When acetic acid adsorbed on fluorinated α-Al2O3(0001), with 15.3 bridging F per nm² (coverage 0.73 per nm², intact) is calculated with r2SCAN+rVV10, the shortest nonbonded distance from adsorbate O to surface F is 2.89 Å, the largest change in C-H bond length on adsorption is 0.002 Å, the largest change in C-O bond length on adsorption is 0.002 Å and the largest change in O-H bond length on adsorption is 0.001 Å.